Computed values

Task: estimate the r2SCAN+U shifted to the HSE06 gap result for KCe3Br8 [C2/m].
Answer: refractive index in the long-wavelength limit 1.97, electronic dielectric constant 3.87, real refractive index (589 nm) 1.99, long-wavelength Δn 0.302, double refraction for 589 nm light 0.411 and E_onset (direct absorption, α = 1/μm) 1.10 eV

Task: estimate the r²SCAN result for ZrRhIn2 [I4/mmm].
Answer: ρλ product along the least favorable axis 19.1 ×10⁻¹⁶ Ω m²